Calculated properties

| Crystal | Symmetry | System | Method | Remark | Result |
|---|---|---|---|---|---|
| thermal ALD of NiSi on Ni/Si-terminated NiSi(111) from Ni(dmap)2, then SiH2I2 | - | doses: 10 Pa for 2 s then 100 Pa for 10 s, with 5 s purges, dmap: 1-dimethylamino-2-propoxide | a mean-field microkinetic model on r2SCAN+rVV10//rev-vdW-DF2 (worse than guessing on published processes) | this model missed its lab check; the precursor already loosens a ligand as it lands; the model has no sink for the precursor's carbon, so any that stays limits growth; some by-products' volatility is assumed; saturation is unsure, as dense layers rebuild the surface; no growth of NiSi, with solid SiO2 favoured; that may be false, as this functional puts deposition too far uphill; not yet steady | net Ni growth per cycle at 200 °C 0.085 atoms/nm²; net Si growth per cycle at 200 °C 0.066 atoms/nm²; net Ni growth per cycle at 400 °C 0.0086 atoms/nm²; net Si growth per cycle at 400 °C 0.017 atoms/nm² |
| amorphous In-Ga oxide (In:Ga = 1:2) | - | hydroxyl's H at interstitial H (charge -1; with two electrons trapped on metals) | HSE06 on r2SCAN geometries | such values missed their lab check, which had only other elements; a learned potential made the glass; some sites may ionize in a larger cell; some sites aren't minima in HSE06; most sites include a lasting rearrangement of the glass; most sites are probably less stable than at charge +1 | ²H quadrupole coupling e²qQ/h (C_Q), average magnitude over the 4 sites with the H-bearing O bonded to 2 In and 1 Ga 0.231 MHz; ²H quadrupole coupling e²qQ/h (C_Q), average magnitude over the 11 sites with the H-bearing O bonded to 1 In and 1 Ga 0.250 MHz; ²H quadrupole coupling e²qQ/h (C_Q), average magnitude over the 7 sites with the H-bearing O bonded to 1 In and 2 Ga 0.221 MHz |
| clean (0001) surface of Re | - | reaction WCl5 → WCl4* + Cl* (dissociative adsorption), 1.05 nm² cell | r2SCAN+rVV10 | not checked against measurements | adsorption energy prior to reaction, negative for binding -5.03 eV; ΔE<sub>rxn</sub> from the separated reactants to the product -5.13 eV; reaction energy ΔE, separated reactants → product, at the most favorable site found -5.85 eV |
| C | Fd-3m | Ru on C's site, charge +1, spin 1/2, about D2d symmetry, nucleus: C with 4 C at 1.54 to 1.56 Å, 2.97 Å from the atom with the most spin, mean of 4 alike | PBEsol on HSE06 geometries | another electronic state than HSE06's; not a gapped ground state in this method | A<sub>iso</sub>(¹³C) -0.55 MHz; dipolar part of the ¹³C hyperfine interaction, (A∥ − A<sub>iso</sub>)/2 0.59 MHz; net unpaired spin inside the atomic Voronoi polyhedron 0.003 electrons |